First-principles data

Task: estimate the r2SCAN+rVV10 result for one NH3 molecule in amorphous TiSi2O6 (at one cell's lowest site, centred 2.42 Å from the nearest atom of the undisturbed glass, closest contact H to O 2.17 Å, at rest) (remark: a learned potential made the glass; bonds of the glass change).
Answer: guest harm. vib. freq. (highest, glass fixed) 3520 cm-1, harmonic vibrational frequency of the guest's 2nd highest mode with the glass atoms frozen 3500 cm-1, 3rd highest harmonic frequency from the guest-only partial Hessian 3390 cm-1, harmonic vibrational frequency of the guest's 4th highest mode with the glass atoms frozen 1630 cm-1, harmonic vibrational frequency of the guest's 5th highest mode with the glass atoms frozen 1610 cm-1 and harmonic vibrational frequency of the guest's 6th highest mode with the glass atoms frozen 1230 cm-1

Q: What does r2SCAN+rVV10 give for one Kr atom in amorphous Al2SiO5 (at one cell's bottleneck, in a ring of 5 Al, 1 Si and 6 O atoms, centred 1.09 Å from the nearest atom of the undisturbed glass, closest contact Kr to Al 2.42 Å, at the transition state) (remark: a learned potential made the glass; bonds of the glass change)?
A: The guest harm. vib. freq. (highest, glass fixed) is 210 cm-1 and the harmonic vibrational frequency of the guest's 2nd highest mode with the glass atoms frozen is 180 cm-1.

Q: What does r2SCAN+rVV10 give for one CH4 molecule in non-crystalline GeS2 (most favorable site in one cell, center to nearest glass atom 2.98 Å before insertion, shortest contact after insertion 2.77 Å for H–S, no thermal motion) (remark: a learned potential made the glass)?
A: The guest harm. vib. freq. (highest, glass fixed) is 3150 cm-1, the harmonic vibrational frequency of the guest's 2nd highest mode with the glass atoms frozen is 3120 cm-1, the 3rd highest harmonic frequency from the guest-only partial Hessian is 3110 cm-1, the harmonic vibrational frequency of the guest's 4th highest mode with the glass atoms frozen is 3000 cm-1, the harmonic vibrational frequency of the guest's 5th highest mode with the glass atoms frozen is 1540 cm-1 and the harmonic vibrational frequency of the guest's 6th highest mode with the glass atoms frozen is 1530 cm-1.

Task: estimate the r2SCAN+rVV10 result for one N2 molecule in borosilicate glass with four B to 15 Si (modelled as Si30B8O72) (at one cell's lowest site, centred 3.16 Å from the nearest atom of the undisturbed glass, closest contact N to O 3.08 Å, at rest) (remark: the glass is a bond-switching model).
Answer: guest harm. vib. freq. (highest, glass fixed) 2500 cm-1, harmonic vibrational frequency of the guest's 2nd highest mode with the glass atoms frozen 130 cm-1, 3rd highest harmonic frequency from the guest-only partial Hessian 110 cm-1, harmonic vibrational frequency of the guest's 4th highest mode with the glass atoms frozen 100 cm-1, harmonic vibrational frequency of the guest's 5th highest mode with the glass atoms frozen 90 cm-1 and harmonic vibrational frequency of the guest's 6th highest mode with the glass atoms frozen 50 cm-1

Task: estimate the r2SCAN+rVV10 result for one CO2 molecule in non-crystalline As2Se3 (single-cell bottleneck, center-to-nearest-atom distance 1.16 Å in the pristine glass, closest approach 2.84 Å between O and As, evaluated at the transition state) (remark: a learned potential made the glass).
Answer: harmonic vibrational frequency of the guest's 7th highest mode with the glass atoms frozen 140 cm-1 and harmonic vibrational frequency of the guest's 8th highest mode with the glass atoms frozen 70 cm-1

Q: What does r2SCAN+rVV10 give for one Xe atom in hydrogenated amorphous silicon carbonitride (SiCN:H) with 21% H (modelled as Si46N32C26H28) (at one cell's bottleneck, in a ring of 11 Si, 4 C and 7 N atoms, centred 1.66 Å from the nearest atom of the undisturbed glass, closest contact Xe to H 2.37 Å, at the transition state) (remark: the glass is a bond-switching model; counted from a lower form of the glass)?
A: The guest harm. vib. freq. (highest, glass fixed) is 180 cm-1 and the harmonic vibrational frequency of the guest's 2nd highest mode with the glass atoms frozen is 140 cm-1.

Task: estimate the r2SCAN+rVV10 result for one NO molecule in bond-switching model of amorphous SiO2 at normal density (most favorable site in one cell, center to nearest glass atom 2.8 Å before insertion, shortest contact after insertion 2.82 Å for N–O, no thermal motion) (remark: the glass is a bond-switching model; the search can miss sites where the gas takes an electron or reacts).
Answer: guest harm. vib. freq. (highest, glass fixed) 1980 cm-1, harmonic vibrational frequency of the guest's 2nd highest mode with the glass atoms frozen 130 cm-1, 3rd highest harmonic frequency from the guest-only partial Hessian 130 cm-1, harmonic vibrational frequency of the guest's 4th highest mode with the glass atoms frozen 110 cm-1, harmonic vibrational frequency of the guest's 5th highest mode with the glass atoms frozen 90 cm-1 and harmonic vibrational frequency of the guest's 6th highest mode with the glass atoms frozen 50 cm-1

Task: estimate the r2SCAN+rVV10 result for one He atom in amorphous Y2O3 (at one cell's lowest site, centred 2.46 Å from the nearest atom of the undisturbed glass, closest contact He to O 2.59 Å, at rest) (remark: a learned potential made the glass).
Answer: guest harm. vib. freq. (highest, glass fixed) 320 cm-1, harmonic vibrational frequency of the guest's 2nd highest mode with the glass atoms frozen 220 cm-1 and 3rd highest harmonic frequency from the guest-only partial Hessian 110 cm-1

Q: What does r2SCAN+rVV10 give for one NH3 molecule in non-crystalline GeSe2 (single-cell bottleneck, center-to-nearest-atom distance 2.56 Å in the pristine glass, closest approach 2.45 Å between H and Se, evaluated at the transition state) (remark: a learned potential made the glass; a lower path may be missing)?
A: The harmonic vibrational frequency of the guest's 7th highest mode with the glass atoms frozen is 530 cm-1, the harmonic vibrational frequency of the guest's 8th highest mode with the glass atoms frozen is 480 cm-1, the harmonic vibrational frequency of the guest's 9th highest mode with the glass atoms frozen is 260 cm-1, the harmonic vibrational frequency of the guest's 10th highest mode with the glass atoms frozen is 230 cm-1 and the harmonic vibrational frequency of the guest's 11th highest mode with the glass atoms frozen is 170 cm-1.

Task: estimate the r2SCAN+rVV10 result for one H2 molecule in non-crystalline Zr2Al2O7 (most favorable site in one cell, center to nearest glass atom 1.21 Å before insertion, shortest contact after insertion 2.09 Å for H–Al, no thermal motion) (remark: a learned potential made the glass; bonds of the glass change; for the intact gas, which may also react with the glass).
Answer: guest harm. vib. freq. (highest, glass fixed) 4200 cm-1, harmonic vibrational frequency of the guest's 2nd highest mode with the glass atoms frozen 960 cm-1, 3rd highest harmonic frequency from the guest-only partial Hessian 700 cm-1, harmonic vibrational frequency of the guest's 4th highest mode with the glass atoms frozen 650 cm-1, harmonic vibrational frequency of the guest's 5th highest mode with the glass atoms frozen 480 cm-1 and harmonic vibrational frequency of the guest's 6th highest mode with the glass atoms frozen 360 cm-1

Task: estimate the r2SCAN+rVV10 result for one H2 molecule in non-crystalline Y2Si2O7 (most favorable site in one cell, center to nearest glass atom 2.5 Å before insertion, shortest contact after insertion 2.17 Å for H–O, no thermal motion) (remark: a learned potential made the glass).
Answer: guest harm. vib. freq. (highest, glass fixed) 4130 cm-1, harmonic vibrational frequency of the guest's 2nd highest mode with the glass atoms frozen 820 cm-1, 3rd highest harmonic frequency from the guest-only partial Hessian 660 cm-1, harmonic vibrational frequency of the guest's 4th highest mode with the glass atoms frozen 490 cm-1, harmonic vibrational frequency of the guest's 5th highest mode with the glass atoms frozen 480 cm-1 and harmonic vibrational frequency of the guest's 6th highest mode with the glass atoms frozen 330 cm-1

Q: What does r2SCAN+rVV10 give for one Ne atom in non-crystalline InGaZnO4 (most favorable site in one cell, center to nearest glass atom 2.39 Å before insertion, shortest contact after insertion 2.47 Å for Ne–Zn, no thermal motion) (remark: a learned potential made the glass)?
A: The guest harm. vib. freq. (highest, glass fixed) is 230 cm-1, the harmonic vibrational frequency of the guest's 2nd highest mode with the glass atoms frozen is 200 cm-1 and the 3rd highest harmonic frequency from the guest-only partial Hessian is 100 cm-1.

Task: estimate the r2SCAN+rVV10 result for one Ar atom in amorphous ZrSiO4 (at one cell's lowest site, centred 2.42 Å from the nearest atom of the undisturbed glass, closest contact Ar to O 2.65 Å, at rest) (remark: a learned potential made the glass).
Answer: guest harm. vib. freq. (highest, glass fixed) 210 cm-1, harmonic vibrational frequency of the guest's 2nd highest mode with the glass atoms frozen 150 cm-1 and 3rd highest harmonic frequency from the guest-only partial Hessian 100 cm-1

Q: What does r2SCAN+rVV10 give for one H2O molecule in non-crystalline LaAlO3 (most favorable site in one cell, center to nearest glass atom 2.28 Å before insertion, shortest contact after insertion 1.51 Å for H–O, no thermal motion) (remark: a learned potential made the glass; for the intact gas, which may also react with the glass; a structure isn't fully relaxed)?
A: The guest harm. vib. freq. (highest, glass fixed) is 2710 cm-1, the harmonic vibrational frequency of the guest's 2nd highest mode with the glass atoms frozen is 2600 cm-1, the 3rd highest harmonic frequency from the guest-only partial Hessian is 1580 cm-1, the harmonic vibrational frequency of the guest's 4th highest mode with the glass atoms frozen is 1080 cm-1, the harmonic vibrational frequency of the guest's 5th highest mode with the glass atoms frozen is 1010 cm-1 and the harmonic vibrational frequency of the guest's 6th highest mode with the glass atoms frozen is 910 cm-1.